DFT results

Task: estimate the r²SCAN+rVV10 result for the reaction O-H* + MoO2Br2 → O-MoO2Br* + HBr on a-SiO$_2$ with a surface OH coverage of 4.1 per nm² (lateral cell area: 1.45 nm²) (remark: one patch of a glass that a learned potential made; the slab has a lower form).
Answer: d$_{TS}$(H–Br) of the bond formed in the reaction 1.75 Å, d$_{TS}$(Mo–O) of the bond formed in the reaction 2.05 Å, d$_{TS}$(O–H) of the bond cleaved in the reaction 1.15 Å, d$_{TS}$(Mo–Br) of the bond cleaved in the reaction 3.64 Å, minimum possible magnitude of the transition state's imaginary frequency 38 1/cm and ZPE correction to E$_{TS}$ (reference: separated reactants) -0.10 eV